[r2SCAN] orthorhombic LaNi₂In(100) slab [Pmma, No. 51], a half-occupied layer of Ni termination above LaNiIn: tensile surface stress τ averaged over in-plane directions = 0.9 N/m
[r²SCAN with HSE06 band edges] Lu2Si2O7 [C2/m], interstitial Si (remark: further charges may be stable): transition level ε(0/2-) measured from the VBM = 5.26 eV, transition level ε(0/2-) measured down from the CBM = 1.27 eV
[r²SCAN with HSE06 band edges] orthorhombic SnGeO₄ [Cmmm, No. 65], antisite tin on the germanium sublattice, in the growth limit that most favours this defect: E_form (E_F at midgap) = 0.04 eV
[r²SCAN+rVV10] monoclinic SnGeTe₂ [Pm, No. 6]: energy above the hull (EAH) = 34 meV atom⁻¹, crystal binding energy relative to isolated atoms = 3.28 eV atom⁻¹, mass per unit volume = 6.15 g cm⁻³, heat of formation with spin-orbit effects included = -0.133 eV atom⁻¹
[r²SCAN+rVV10 with HSE06 band edges] zinc-blende indium phosphide, nitrogen substitutional on phosphorus, in the growth limit that most favours this defect: formation energy in the 0 charge state with the Fermi level at the valence band maximum = 1.53 eV, formation energy in the -1 charge state with the Fermi level at the valence band maximum = 3.24 eV, formation energy in the -2 charge state with the Fermi level at the valence band maximum = 5.33 eV
[r²SCAN with HSE06 band edges] monoclinic CuNbO₃ [P2₁/c, No. 14], antisite niobium on the copper sublattice (remark: further charges may be stable): transition level ε(4+/2+) measured from the VBM = 1.66 eV, transition level ε(4+/2+) measured down from the CBM = 0.16 eV
[r²SCAN+rVV10] orthorhombic Mg₄Se₃S(110) slab [Pmn2₁, No. 31], MgSe termination above MgSe and MgSe: E_surf = 0.63 J/m2
[r²SCAN+rVV10] hexagonal K₆CoSe₄(112̄0) slab [P6₃mc, No. 186], K termination above KSe, from the bulk band edges: E_vac − E_VBM = 2.56 eV